When interstitial H near the interface of Al2O3 on GaN(0001) (0.8 Å into the GaN from interface 2, the N face, (000-1), of GaN against Al2O3, bonded to 1 N at charge +1, bonded to 3 Al at charge -1) is calculated with HISS (remark: one site in one model; a metastable level in HSE06; the H stays a proton, with its electrons on the stack's own atoms; its depth differs with its charge; the same calculation in HSE06 missed its lab check), the transition level above valence band of GaN (0/-1) is 1.75 eV.

We ran r²SCAN on an O vacancy with added H near the interface of SiO2 on the polar faces of GaN (interface 1 between GaN (Ga face, (0001)) and amorphous SiO<sub>2</sub>, 0.7 Å into the SiO<sub>2</sub>) (remark: one site in one model; the passivant doesn't stay bonded at the defect; the same calculation in HSE06 missed its lab check) and found that its transition level above valence band of GaN (+3/+1) is 0.46 eV.